Simulation summary

LAK on r2SCAN geometries gives an O atom (bonded to 1 In, 1 Ga and 2 Zn; 3.72 Å from the defect) at an O vacancy holding two H (charge 0; as two H on metals; the missing O was bonded to 1 In, 1 Ga and 2 Zn; nearest metals Ga at 1.9 Å, Zn at 2.1 Å, Zn at 3.1 Å, In at 3.3 Å and In at 3.4 Å) in InGaZnO4 (amorphous, quench rate = 270 K/ps) (remark: such values missed their lab check; a learned potential made the glass; includes a lasting rearrangement of the glass) a ¹⁷O QCC (C_Q) of 3.48 MHz.